Simulation summary

With PET-OMat-S (machine-learned potential), we obtain for MgY2Ag (P4/mmm) a formation energy of -0.22 eV/atom.

Calculations on Au8Ga2Sb (C2/m) with r²SCAN-L yield a formation energy of -0.01 eV/atom.

Calculations on Co2Zr3Si4 (C2/m) with HSE06 yield a formation energy of -0.76 eV/atom.

With r²SCAN+D3(BJ)-ATM, we obtain for Sr2ZnWO6 (I4/m) a formation energy of -2.75 eV/atom.

With HSE06, we obtain for TaMo5 (P-3m1) (remark: doubtful: it includes the strain energy of another functional's geometry) a formation energy of -0.09 eV/atom.

With r2SCAN, we obtain for Pd4AlGaS6 (P1) a formation energy of -0.60 eV/atom.

With OFR2, we obtain for ordered Ta0.75Nb0.25P (Imm2) (remark: doubtful: it includes the strain energy of another functional's geometry) a formation energy of -0.98 eV/atom.

With r2SCAN, we obtain for scrutinyite (PbO2) a formation energy of -1.00 eV/atom. In the lab, it shows a formation enthalpy of -63.2 kcal/mol (α, 298 K).